compound & case & theory & remark & harmonic wavenumber (intensity-weighted mean) [cm-1] \\
\hline
amorphous SiO2 surface with 4.1 OH groups per nm² & band of the bend of OH bonded to Si (mixed with the Si-O stretch of OH bonded to Si; motion of the slab's own bonds; the 3rd highest in wavenumber of 3 such; 2 modes per cell) at the reacting site before the step O-H* + SiH3(NiPr2) → O-SiH3* + HNiPr2, supercell cross-section 1.5 nm² & r2SCAN+rVV10 & such values missed their lab check in r2SCAN+rVV10; one small patch, and a learned potential made the glass & 862 \\